Calculated properties

orthorhombic PtZn2 in #62 by r2SCAN → average Pt Bader charge -0.96 e, average Zn Bader charge 0.48 e
orthorhombic TiOsSi in #46 by r2SCAN → Ti 3d PDOS at EF (states/eV/Ti atom) 0.39, Os 5d PDOS at EF (states/eV/Os atom) 0.32, Si 3p PDOS at EF (states/eV/Si atom) 0.072
tetragonal ScZrTiAl in #129 by r2SCAN → density of states at the Fermi energy 0.74 per eV per atom
monoclinic MnTiS4 in #10 by r2SCAN+rVV10 → E_form -1.13 eV per atom
orthorhombic YNi4As in #65 by r2SCAN → reflectivity (450 nm) 48 %, reflectivity (550 nm) 55 %, reflectivity (633 nm) 61 %, reflectivity (650 nm) 62 %
tetragonal La2Ni2O5 in #84 by r2SCAN+U → shear modulus of elasticity 62.8 GPa, Young's modulus of elasticity 165 GPa, Poisson ratio (ν) 0.31, crystal density 6.66 g/cm^3, bulk modulus (K) 145 GPa, universal anisotropy factor AU 0.78
MoTe2 in P-6m2 by r2SCAN + SOC → valence-band spin splitting Δv 29 meV, conduction-electron spin splitting 0.00 meV
hexagonal Sc5Al4 in #193 by r2SCAN → computed E_gap 0.00 eV